Simulation summary

compound, case, method, remark, "molecular adsorption energy, E(surface + molecule) − E(surface) − E(molecule) [eV]"
clean Ru(0001), "trichloro(cyclopentadienyl)hafnium adsorbed on a full inhibitor layer of aniline (bound by aniline → C6H6N* + ½ H2; 1.9 per nm²), less one molecule per cell,, 1.57 nm² cell", rev-vdW-DF2//r2SCAN+rVV10, not checked against measurements, -2.19
"SiOCH model surface of methylated a-SiO₂ (2.8 Si-CH₃/nm², 1.4 OH/nm²)", "(tert-butylimido)tris(dimethylamido)tantalum adsorbed on a full inhibitor layer of (dimethylamino)trimethylsilane (bound by SiMe3(NMe2) + H* → SiC3H9* + C2H7N; 0.7 per nm²), 1.45 nm² cell", ωB97M-V//r2SCAN+rVV10, not checked against measurements; one patch of a glass that a learned potential made; the slab may have a lower form, -1.07
amorphous Si3N4 with 4.3 NH2 and 4.3 NH per nm², "Mo(CO)6 adsorbed on a full inhibitor layer of acetylacetone (enol) (bound by Hacac + NH2* → C5H7O2* + NH3; 3.4 per nm²), 1.16 nm² cell", ωB97M-V//r2SCAN+rVV10, not checked against measurements; one patch of a glass that a learned potential made; the slab has a lower form, -0.54
clean Mo(110), "tricarbonyl(2,3-dimethylbutadiene)ruthenium adsorbed, 1.12 nm² cell", r2SCAN+rVV10, -, -5.60
bare Cu(111), "(cyclopentadienyl)tris(dimethylamido)hafnium adsorbed on a full inhibitor layer of 2,2,6,6-tetramethyl-3,5-heptanedione (enol) (bound by Hthd → C11H19O2* + ½ H2; 1.3 per nm²), 1.48 nm² cell", r2SCAN+rVV10, "not checked against measurements; the inhibitors move aside, over an unknown barrier", -0.97
bare W(110), "(tert-butylimido)tris(dimethylamido)tantalum adsorbed on a full inhibitor layer of aniline (bound by aniline → C6H6N* + ½ H2; 2.0 per nm²), less one molecule per cell,, 1.48 nm² cell", optB88-vdW//r2SCAN+rVV10, not checked against measurements, -2.14
OH-terminated a-WO₃ (4.1 OH/nm²) as a model for tungsten native oxide, "(1,3-cyclohexadiene)(p-cymene)ruthenium adsorbed, 1.46 nm² cell", rev-vdW-DF2//r2SCAN+rVV10, not checked against measurements; an electron probably moves on adsorption; one patch of a glass that a learned potential made; the adsorbed molecule is an ion, -1.02
"TiN (100), bare", "(benzene)(1,3-cyclohexadiene)ruthenium adsorbed on a full inhibitor layer of acetylacetone (enol) (bound by Hacac → C5H7O2* + ½ H2; 3.4 per nm²), 1.78 nm² cell", rev-vdW-DF2//r2SCAN+rVV10, not checked against measurements; its electronic state is in doubt, -0.53
"hydroxylated m-ZrO₂(1̄11), bridging OH coverage 4.5 nm⁻²", "HfCl4 adsorbed on a full inhibitor layer of butylphosphonic acid (bound by BuPO3H2 + OH* → PC4H10O3* + H2O; 4.5 per nm²), less one molecule per cell,, 1.33 nm² cell", HSE06-D3(BJ)//r2SCAN+rVV10, not checked against measurements; a better pose may have been missed; includes a rearrangement of the surface; the reference layer relaxed to a lower form, -0.65
Cu₂O(100) slab with 5.6 bridge-bonded OH per nm² (native Cu oxide model), "bis(ethylcyclopentadienyl)ruthenium adsorbed on a full inhibitor layer of acetylacetone (enol) (bound by Hacac + OH* → C5H7O2* + H2O; 2.8 per nm²), 1.43 nm² cell", rev-vdW-DF2//r2SCAN+rVV10, not checked against measurements, -0.55
"disordered RuO2 layer on Ru(0001), with 3.8 OH per nm² (a model of ruthenium's native oxide)", "tricarbonyl(trimethylenemethane)ruthenium adsorbed on a full inhibitor layer of butanethiol (bound by BuSH + OH* → C4H9S* + H2O; 3.8 per nm²), less one molecule per cell,, 1.57 nm² cell", optB88-vdW//r2SCAN+rVV10, not checked against measurements; its electronic state is in doubt; one patch of a glass that a learned potential made; the reference layer relaxed to a lower form, -0.73
a-Al₂O₃ (7.2 OH/nm²), "H2 adsorbed on a full inhibitor layer of benzenethiol (bound by PhSH + OH* → C6H5S* + H2O; 2.7 per nm²), 1.11 nm² cell", rev-vdW-DF2//r2SCAN+rVV10, r2SCAN+rVV10 missed its lab check on layers' densities and losses; includes a surface proton's move; one patch of a glass that a learned potential made; the reference surface relaxed to a lower form; the slab has a lower form, -0.08
bare C54-phase TiSi₂(001), "HfCl4 adsorbed on a full inhibitor layer of butanethiol (bound by BuSH → C4H9S* + H*; 5.1 per nm²), less one molecule per cell,, 1.57 nm² cell", rev-vdW-DF2//r2SCAN+rVV10, not checked against measurements; includes a rearrangement of the surface; it binds more strongly between the inhibitors; the slab has a lower form, -0.32
bare Pt(111), "ethanol adsorbed, 1.07 nm² cell", RPBE//r2SCAN+rVV10, not checked against measurements; its electronic state is in doubt, 0.17
a-HfO₂ (6.7 OH/nm²), "MoO2Cl2 adsorbed on a full inhibitor layer of trimethoxy(propyl)silane (bound by Si(nPr)(OMe)3 + H* → SiC5H13O2* + CH4O; 2.5 per nm²), less one molecule per cell,, 1.19 nm² cell", HSE06-D3(BJ)//r2SCAN+rVV10, not checked against measurements; includes a rearrangement of the surface; one patch of a glass that a learned potential made, -1.64
a-TiO₂ (4.1 OH/nm²), "HfCl4 adsorbed, 1.46 nm² cell", optB88-vdW//r2SCAN+rVV10, not checked against measurements; one patch of a glass that a learned potential made, -1.96